Computed values

DFT (r2SCAN) predicts that B trapped at a vacancy of Al in Ti2AlN (P63/mmc) (B next to 6 Al and 6 Ti) (remark: not checked against measurements) has an interstitial B–vacancy binding energy without zero-point correction (positive = attractive) of 1.81 eV and an interstitial B–vacancy binding energy including zero-point energy (positive = attractive) of 1.86 eV.